Calculated properties

orthorhombic LuFeO3 (space group Pnma), (100) surface, 8.3 Å film by r2SCAN+rVV10 -> largest on-site spin moment 4.046 μB
CoTeO3 (space group No. 62) by rev-vdW-DF2 (remark: not the ground state) -> largest on-site spin moment 2.560 μB
Cu2MnZrS4 (space group Fmm2) by MS0 -> largest on-site spin moment 4.219 μB
NiF3 (space group R-3), (11-20) surface, 4.8 Å film by MS0 -> largest on-site spin moment 0.959 μB